- Co2Fr3Br8 (R-3m): r²SCAN+U+rVV10 average volume per atom 37.0 Å3/atom